Calculated properties

The reaction Si-H* + Hf(NEtMe)4 → Si-Hf(NEtMe)3* + HNEtMe (Hf(NEtMe)4 = tetrakis(ethylmethylamido)hafnium) on silicon (100)-(2×1) surface in which every dimer carries one NH2 group and one hydrogen atom (NH2 always on the same side of the row) (supercell area of 1.18 nm²) was studied in r2SCAN+rVV10 (remark: crowded by its periodic images), where its H–N separation at the saddle point for the bond that forms equals 1.30 Å, its Hf–Si separation at the saddle point for the bond that forms equals 4.49 Å, its Si–H separation at the saddle point for the bond that breaks equals 1.89 Å and its minimum possible magnitude of the transition state's imaginary frequency equals 945 cm⁻¹.

The reaction hexyne → C6H9* + H* (by C-H scission, with the H going to the surface's N; hexyne = 3-hexyne) on bare cubic-phase TaN(100) with a distortion (supercell area of 1.54 nm²) was studied in r2SCAN+rVV10 (remark: a structure isn't fully relaxed; the ideal slab's distortion is peculiar to this cell), where its H–N separation at the saddle point for the bond that forms equals 1.29 Å, its C–H separation at the saddle point for the bond that breaks equals 1.52 Å and its minimum possible magnitude of the transition state's imaginary frequency equals 1376 cm⁻¹.

The reaction N-H* + HfCp(NMe2)3 → N-Hf(C5H5)(NMe2)2* + HNMe2 (HfCp(NMe2)3 = (cyclopentadienyl)tris(dimethylamido)hafnium) on (101) face of α-cristobalite (SiO2) bearing 4.9 NH2 groups per square nanometer (supercell area of 1.63 nm²) was studied in r2SCAN+rVV10 (remark: the slab has a lower form; the surface is metastable, as it has a lower form), where its H–N separation at the saddle point for the bond that forms equals 1.36 Å, its Hf–N separation at the saddle point for the bond that forms equals 2.47 Å, its N–H separation at the saddle point for the bond that breaks equals 1.25 Å, its Hf–N separation at the saddle point for the bond that breaks equals 2.27 Å, its minimum possible magnitude of the transition state's imaginary frequency equals 1077 cm⁻¹ and its ΔE_ZPE of the transition state with respect to the isolated reactants equals -0.03 eV.

Within r2SCAN+rVV10, the reaction C6H4N3* + H* → benzotriazole at a full inhibitor layer of benzotriazole (bound by benzotriazole + OH* → C6H4N3* + H2O; 4.2 per nm²) on amorphous HfO2 with 6.7 OH per nm² (1.19 nm² cell) (remark: one patch of a glass that a learned potential made) is found to have a H–N separation at the saddle point for the bond that forms of 1.27 Å, an O–H separation at the saddle point for the bond that breaks of 1.22 Å, a N-Hf interatomic distance at the TS geometry (shorter of two bonds broken in the reaction) of 2.39 Å, a longer of the two scissile N–Hf bond lengths in the TS geometry of 3.07 Å, a minimum possible magnitude of the transition state's imaginary frequency of 761 cm⁻¹ and a ZPE contribution to the barrier height of -0.09 eV.

The reaction Mo(NMe2)3* + H2 → MoH(NMe2)2* + HNMe2 on β-Si3N4(0001) with 6.0 OH and 6.0 NH per nm², carrying the product of O-H* + Mo(NMe2)4 → O-Mo(NMe2)3* + HNMe2 (supercell area of 1.50 nm²) was studied in r2SCAN+rVV10 (remark: the precursor's own reaction is doubtful; the slab has a lower form), where its H–N separation at the saddle point for the bond that forms equals 1.33 Å, its Mo–H separation at the saddle point for the bond that forms equals 1.85 Å, its interatomic H–H distance at the TS for a bond that breaks equals 1.05 Å, its Mo–N separation at the saddle point for the bond that breaks equals 2.13 Å, its minimum possible magnitude of the transition state's imaginary frequency equals 1057 cm⁻¹ and its ΔE_ZPE of the transition state with respect to the isolated reactants equals 0.13 eV.

The reaction NiCp2 → C10H9Ni* + H* (by C-H scission, with the H going to the surface's N; NiCp2 = bis(cyclopentadienyl)nickel) on pristine (100) surface of TiN (supercell area of 1.16 nm²) was studied in r2SCAN+rVV10, where its H–N separation at the saddle point for the bond that forms equals 1.36 Å, its C–H separation at the saddle point for the bond that breaks equals 1.41 Å and its minimum possible magnitude of the transition state's imaginary frequency equals 1249 cm⁻¹.

The reaction C6H6N* + H2O → aniline + OH* at a full inhibitor layer of aniline (bound by aniline → C6H6N* + ½ H2; 2.7 per nm²) on clean tungsten (110) surface (supercell area of 1.48 nm²) was studied in r2SCAN+rVV10, where its H–N separation at the saddle point for the bond that forms equals 1.36 Å, its O–H separation at the saddle point for the bond that breaks equals 1.17 Å, its N-W interatomic distance at the TS geometry (shorter of two bonds broken in the reaction) equals 2.24 Å, its longer of the two scissile N–W bond lengths in the TS geometry equals 3.27 Å, its smallest of the 9 scissile carbon–tungsten bond distances at the transition state equals 2.20 Å and its longest of the 9 scissile C–W bond lengths in the TS geometry equals 2.79 Å.